According to MACE-MPA-0 (machine-learned potential), In substituting for Mo in NbMoSe2Te2 in P-6m2 (1 in 4) (remark: doubtful: it includes the strain energy of another functional's geometry) has an energy of substitution of 2.72 eV.